Q: What does LC-ωPBE-D3(BJ)/SMD//B3LYP-D4 give for the aqueous reaction Si(OH)2(OSiH3)(CH(CH3)2) + H2O → Si(OH)3(CH(CH3)2) + SiH3(OH) (pure water as a continuum only, non-dissociated solutes at 1 mol/L) (remark: checked against only a few measurements)?
A: The ΔG of reaction (25 °C) is 9.7 kJ/mol.